According to DFT-r2SCAN, Se on the Zn site in zinc-blende ZnSe [F-43m, #216] (total magnetic moment 0 μB for q = 0 and 1 μB for q = -1) has a mass-weighted displacement ΔQ between the charge states (0/-1) of 8.22 amu^½ Å and a largest displacement of an atom between the charge states (0/-1) of 0.70 Å.
According to HISS, a N-site vacancy adjacent to a P-on-N substitution in α-GaN (total magnetic moment 0 μB for q = +3 and 1 μB for q = +2) (remark: one charge is never the lowest (negative U)) has a mass-weighted displacement ΔQ between the charge states (+3/+2) of 3.98 amu^½ Å and a largest displacement of an atom between the charge states (+3/+2) of 0.27 Å.
At the DFT-r2SCAN level, a Bi-on-Al substitution in α-Al2O3 [R-3c, #167] (total magnetic moment 0 μB for q = +2 and 1 μB for q = +1) shows a mass-weighted displacement ΔQ between the charge states (+2/+1) of 2.56 amu^½ Å and a largest displacement of an atom between the charge states (+2/+1) of 0.14 Å.
According to DFT-HSE06, a C-site vacancy adjacent to a N-on-C substitution in 4H-SiC (one C(h) and one C(k) site, total magnetic moment 0 μB in charge state +1 and 1 μB in charge state 0, metastable configuration for charge 0) has a mass-weighted displacement ΔQ between the charge states (+1/0) of 2.47 amu^½ Å and a largest displacement of an atom between the charge states (+1/0) of 0.30 Å.
At the HISS level, a Ga-site vacancy adjacent to As on the Ga site in cubic GaAs (total magnetic moment 2 μB for q = +1 and 1 μB for q = 0) (remark: the same atoms are lower as another defect; the spin is unsure) shows a mass-weighted displacement ΔQ between the charge states (+1/0) of 3.68 amu^½ Å and a largest displacement of an atom between the charge states (+1/0) of 0.28 Å.
According to DFT-HSE06, an Y-on-Ti substitution in rutile TiO2 (total magnetic moment 1 μB for q = 0 and 0 μB for q = -1) (remark: depends on the cell's size) has a mass-weighted displacement ΔQ between the charge states (0/-1) of 3.08 amu^½ Å and a largest displacement of an atom between the charge states (0/-1) of 0.24 Å.
At the DD-r2SCAN level, a Ge-on-Mg substitution in periclase (MgO) (total magnetic moment 1 μB for q = +1 and 0 μB for q = 0) (remark: one charge is never the lowest (negative U)) shows a mass-weighted displacement ΔQ between the charge states (+1/0) of 1.92 amu^½ Å and a largest displacement of an atom between the charge states (+1/0) of 0.21 Å.
According to HISS, Ba on Hf's site next to a vacancy of O in monoclinic HfO2 [P21/c] (on the O site with 3 Hf neighbours at a mean 2.08 Å, net spin 1 μB at charge -1 and 0 μB at charge -2) has a mass-weighted displacement ΔQ between the charge states (-1/-2) of 3.07 amu^½ Å and a largest displacement of an atom between the charge states (-1/-2) of 0.16 Å.
At the DD-r2SCAN level, Ge on Si's site next to interstitial Si in diamond cubic Si [Fd-3m] (net spin 1 μB at charge +1 and 0 μB at charge 0, in a metastable form at charge 0) (remark: one charge is never the lowest (negative U); it has rearranged away from the named sites) shows a mass-weighted displacement ΔQ between the charge states (+1/0) of 4.18 amu^½ Å and a largest displacement of an atom between the charge states (+1/0) of 0.72 Å.
At the HISS level, a Fe-on-Ge substitution in rutile GeO2 [P4_2/mnm, #136] (net magnetization 2 μB (q = 0), 3 μB (q = -1), metastable geometry for q = -1) (remark: a lower electronic state was found) shows a mass-weighted displacement ΔQ between the charge states (0/-1) of 1.31 amu^½ Å and a largest displacement of an atom between the charge states (0/-1) of 0.14 Å.
According to DFT-HSE06, C on O's site next to interstitial Cu in alpha-quartz SiO2 [P3221] (net spin 1 μB at charge 0 and 0 μB at charge -1, in a metastable form at charge -1) has a mass-weighted displacement ΔQ between the charge states (0/-1) of 2.25 amu^½ Å and a largest displacement of an atom between the charge states (0/-1) of 0.28 Å.
According to HSE06+D3(BJ), an O vacancy near the interface of amorphous Al2O3 on monolayer MoS2 (6.3 Å from interface 2 in a-Al2O3, coordinated by 3 Al) (remark: one site in one model; one charge is only metastable; includes a wider rearrangement of the stack; not converged with the cell's size; a lower structure may be missing; this method missed its lab check; includes rebonding) has a mass-weighted displacement ΔQ between the charge states (+2/0) of 14.7 amu^½ Å.
At the DD-r2SCAN level, an Ag-on-Al substitution in wurtzite AlN (total magnetic moment 1 μB for q = -1 and 0 μB for q = -2) shows a mass-weighted displacement ΔQ between the charge states (-1/-2) of 1.84 amu^½ Å and a largest displacement of an atom between the charge states (-1/-2) of 0.22 Å.
According to DD-r2SCAN, a substitutional P atom adjacent to a substitutional As atom in Ge-I (total magnetic moment 0 μB for q = +2 and 1 μB for q = +1) (remark: the pair isn't bound at some charges) has a mass-weighted displacement ΔQ between the charge states (+2/+1) of 3.12 amu^½ Å and a largest displacement of an atom between the charge states (+2/+1) of 0.22 Å.
At the DFT-HSE06 level, a substitutional Li atom in cubic diamond (C) (total magnetic moment 1 μB for q = -2 and 0 μB for q = -3) (remark: an unsure charge correction) shows a mass-weighted displacement ΔQ between the charge states (-2/-3) of 0.57 amu^½ Å and a largest displacement of an atom between the charge states (-2/-3) of 0.15 Å.
According to DFT-r2SCAN, a Se-on-O substitution in cubic In2O3 (net magnetization 1 μB (q = +3), 0 μB (q = +2), metastable geometry for q = +2) (remark: it has rearranged away from the named sites; one charge is never the lowest (negative U)) has a mass-weighted displacement ΔQ between the charge states (+3/+2) of 5.70 amu^½ Å and a largest displacement of an atom between the charge states (+3/+2) of 0.35 Å.
According to HISS, Pd on Sn's site in rutile SnO2 [P42/mnm] (net spin 1 μB at charge +1 and 0 μB at charge 0) has a mass-weighted displacement ΔQ between the charge states (+1/0) of 2.89 amu^½ Å and a largest displacement of an atom between the charge states (+1/0) of 0.15 Å.
According to DD-r2SCAN, a W-on-In substitution in zinc-blende InP (total magnetic moment 2 μB for q = +1 and 1 μB for q = 0) has a mass-weighted displacement ΔQ between the charge states (+1/0) of 1.36 amu^½ Å and a largest displacement of an atom between the charge states (+1/0) of 0.04 Å.
At the DD-r2SCAN level, C on Si's site next to a vacancy of N in beta-Si3N4 [P63/m] (on the N site with 3 Si neighbours at a mean 1.74 Å, net spin 1 μB at charge -2 and 0 μB at charge -3, in a metastable form at charge -3) (remark: the same atoms are lower as another defect) shows a mass-weighted displacement ΔQ between the charge states (-2/-3) of 1.36 amu^½ Å and a largest displacement of an atom between the charge states (-2/-3) of 0.19 Å.
According to DFT-HSE06, interstitial H near the interface of pseudomorphic In0.5Ga0.5P on GaAs(001) (7.1 Å into the GaAs from interface 1, bonded to 1 As + 1 Ga at charge +1, bonded to 1 Ga at charge -1) (remark: one site in one model; this method missed its lab check; includes rebonding) has a mass-weighted displacement ΔQ between the charge states (+1/-1) of 9.8 amu^½ Å.
At the DFT-HSE06 level, an As-on-O substitution in wurtzite ZnO [P6_3mc, #186] (net magnetization 1 μB (q = +2), 2 μB (q = +1), metastable geometry for q = +2) (remark: one charge is never the lowest (negative U); a lower electronic state was found) shows a mass-weighted displacement ΔQ between the charge states (+2/+1) of 2.83 amu^½ Å and a largest displacement of an atom between the charge states (+2/+1) of 0.18 Å.
At the HISS level, interstitial C in monoclinic ZrO2 [P21/c] (net spin 1 μB at charge -3 and 0 μB at charge -4, in a metastable form at charge -3) (remark: one charge is never the lowest (negative U); the same atoms are lower as another defect) shows a mass-weighted displacement ΔQ between the charge states (-3/-4) of 6.18 amu^½ Å and a largest displacement of an atom between the charge states (-3/-4) of 0.47 Å.
According to DFT-HSE06, interstitial O near the interface of SiO2 on the polar faces of Al0.25Ga0.75N (2.4 Å into the Al0.25Ga0.75N from interface 2, the N face, (000-1), of Al0.25Ga0.75N against SiO2, bonded to 2 Al + 2 Ga at charge +2, bonded to 2 Al + 1 Ga at charge -2) (remark: one site in one model; includes a wider rearrangement of the stack; not converged with the cell's size; an unsure charge correction; this method missed its lab check; includes rebonding) has a mass-weighted displacement ΔQ between the charge states (0/-2) of 11.7 amu^½ Å.
According to HISS, a Zn-site vacancy adjacent to a W-on-In substitution in monoclinic InGaZnO4 [P2/m, #10] (ordered-cation cell, In site, coordination number 6 (O), d_avg = 2.19 Å, M = 1 μB (q = +2), M = 0 μB (q = +1)) has a mass-weighted displacement ΔQ between the charge states (+2/+1) of 4.52 amu^½ Å and a largest displacement of an atom between the charge states (+2/+1) of 0.33 Å.
At the DFT-r2SCAN level, a Mo-on-Ti substitution in antiferrodistortive SrTiO3 (total magnetic moment 1 μB for q = +1 and 2 μB for q = 0) (remark: depends on the cell's size; may include a distortion of the host itself) shows a mass-weighted displacement ΔQ between the charge states (+1/0) of 1.81 amu^½ Å and a largest displacement of an atom between the charge states (+1/0) of 0.10 Å.